DFT results

At the revPBE level, Pt2PdTiSi4 (Pm) (on the lattice of Pt2PdNiSi4) shows a DOS within ~0.2 eV of E_F of 0.539 states/eV per atom.

According to DFT-PBEsol, GaSb (P63/mmc) has a DOS within ~0.2 eV of E_F of 0.565 states/eV per atom, an average electron speed at the Fermi level of 9.647 10⁵ m/s and an E − E_WZ of 153.0 meV per atom.

According to DFT-PBEsol, tetragonal NiAgSi4 (P4/mmm) has a DOS within ~0.2 eV of E_F of 0.365 states/eV per atom.

At the r²SCAN+D3(BJ) level, hexagonal VReS2Te2 (P-6m2) shows a DOS within ~0.2 eV of E_F of 0.385 states/eV per atom, a spin polarisation near the Fermi level of -14.73 % and a largest on-site spin moment of 0.958 μB.

At the DFT-PBEsol level, tetragonal Sr2BiNbO6 (P4/mmm) shows a DOS within ~0.2 eV of E_F of 0.139 states/eV per atom.

At the PBE+D3(BJ) level, monoclinic HfTaSe4 (P2/m) shows a DOS within ~0.2 eV of E_F of 0.354 states/eV per atom, a ħω_p (directional average) of 3.606 eV and an orientation-averaged ρλ product of 22.17 10⁻¹⁶ Ω m².

At the DFT-PBE level, monoclinic CaHfNi4Si4 (C2/m) shows a DOS within ~0.2 eV of E_F of 0.610 states/eV per atom.

At the DFT-PBEsol level, HfRuN2 (P3m1) (on the lattice of HfNbN2) (remark: doubtful: the cells may differ in a second way, such as a distortion that only some of them made, so their differences needn't come from the stated change) shows a DOS within ~0.2 eV of E_F of 0.223 states/eV per atom.

At the DFT-PBE level, NiSi2 (Fm-3m) shows a DOS within ~0.2 eV of E_F of 0.304 states/eV per atom and an average electron speed at the Fermi level of 6.820 10⁵ m/s.

According to RPBE, orthorhombic V2WGe6 (C222) has a DOS within ~0.2 eV of E_F of 0.537 states/eV per atom.

According to DFT-PBE, tetragonal Mn2GaAl2Pb (P4mm) has a DOS within ~0.2 eV of E_F of 0.423 states/eV per atom, a spin polarisation near the Fermi level of -15.19 % and a largest on-site spin moment of 2.185 μB.

At the revPBE level, Li3Zr2Ir3B (R3m) shows a DOS within ~0.2 eV of E_F of 0.578 states/eV per atom.